Calculated properties

formula, symmetry, system, method, result, experimental value
Cd2SeTe, "P3m1, No. 156", -, SevenNet-0 (machine-learned potential), volume 33.1 Å³ per atom, -
CsCl-type CoFe, -, at 1.5 gigapascals, PBEsol, magnetic moment per atom 2.25 μB per atom, "CoFe (CsCl type (B2), Pm-3m) at ambient pressure: saturation moment per atom 2.35 μB (atomically ordered)"
ZrTiSi2O8, P1, -, PBE, volume 21.8 Å³ per atom, -
smithsonite (ZnCO3), R-3c, at 20 GPa, PBEsol, CBM effective mass 0.76 m0, -